Simulation summary

HSE06 gives a neutral V_S center (site 5 of 8) in BeCdS₄Zn₂ [No. 8] (32-site supercell) a calculated widest DOS gap near the Fermi level EF of 2.499 eV and a calculated energy gap between occupied and unoccupied states of 2.499 eV. LDA gives Ti4PdS8 [I-4m2] (remark: doubtful: it includes the strain energy of another functional's geometry) a formation energy of -1.32 eV per atom. PBEsol gives the C₂OZr₃(010) surface [No. 12] (d_slab = 9.8 Å) a specific surface energy of 2.46 J/m2. r2SCAN predicts that Al₁₀AsP₇Sb₂ [No. 6] (remark: doubtful: it includes the strain energy of another functional's geometry) has a formation energy of -0.29 eV per atom. PET-MAD-S 1.6 (machine-learned potential) gives Ta16AlGa [C2/m] a polycrystalline shear modulus in the Voigt-Reuss-Hill approximation of 37.24 GPa, a Hill Young's modulus EH of 103.3 GPa, a highest Γ-point phonon frequency of the simulation cell of 312.3 cm^-1, a mixing energy relative to Ta₈Al and Ta₈Ga in the I4/mmm structure of 1.665 meV atom⁻¹, a VRH Poisson's ratio of 0.387 and a polycrystalline longitudinal sound velocity of 3.604 km/s. PBEsol predicts that AlPt₃ [No. 221] has a D(E) averaged from about 0.4 eV below to about 0.4 eV above EF of 0.576 states/eV per atom. PBEsol predicts that a neutral Se vacancy (site 1 of 2) in CdZnSeTe [I212121] (32-atom cell, from the pure elements) has a ΔEf of 2.97 eV. WC gives the Ca₂GeP₂(100) surface [No. 36] (d_slab = 5.7 Å) a work function φ of 2.98 eV. r2SCAN predicts that Ni substituting for Sc in rock-salt ScS [Fm-3m] (1 in 16) has a D(E) averaged from about 0.4 eV below to about 0.4 eV above EF of 0.499 states/eV per atom. mBEEF gives the B₂V₂Zr(100) surface [No. 139] (d_slab = 8.5 Å) (remark: doubtful: it includes the strain energy of another functional's geometry) a specific surface energy of 3.09 J/m2. r2SCAN+D3(BJ) gives a Sn_As center (6-fold site) in As₂BaO₆ [No. 15] (on 1 of 8 sublattice sites) an energy of substitution of 0.84 eV. LDA predicts that the As₂BK₃(110) surface [No. 15] (d_slab = 12.6 Å) (remark: doubtful: it includes the strain energy of another functional's geometry) has a specific surface energy of 0.29 J/m2. rVV10 predicts that a freestanding sheet of Cl₄LiTl [No. 12] (3-layer stack) has a me* of 0.44 m0. MS-PBEl gives AgAsBr₆Fr₂ [No. 225] a calculated widest DOS gap near the Fermi level EF of 0.867 eV and a calculated energy gap between occupied and unoccupied states of 0.867 eV. r2SCAN+D3(BJ) gives RbO8 [P-1] a bulk modulus K of 21 GPa. HSE06 gives the Ni₅Pd(101̄0) surface [No. 164] (d_slab = 6.6 Å) (remark: doubtful: the cells may be in different spin or electronic states, so their differences needn't come from the stated change) a D(E) averaged from about 0.2 eV below to about 0.2 eV above EF of 0.258 states/eV per atom, a DOS spin polarization near EF of -21.05 % and a maximum spin magnetic moment on a single atom of 1.061 μB.